According to r²SCAN+rVV10, NaLaBe4N4 [I4/mcm] has a volume of 11.2 Å³ per atom.